First-principles data

Formula  Space group  Theory  Conduction-band density-of-states effective mass [mₑ]  Conduction-band effective DOS at 300 K [per cm³]  Spacing of the two lowest conduction bands in the spin channel of the CBM [eV]  Valence-band hole effective mass [mₑ]  Hole DOS effective mass [mₑ]  Effective density of states in the valence band at 300 K [per cm³]
MgNi₂TeO₆  P2₁/c  r²SCAN+U  0.39  6.1e+18  0.82  8.7  13  1.2e+21